DFT-PBEsol predicts that potassium hexafluoroantimonate(V) [R-3] (remark: doubtful: two programs disagree under PBEsol) has a volume of 15.7 Å³/atom.
DFT-HSE06 gives Rb2CdF6 [Fm-3m] a volume of 18.8 Å³/atom.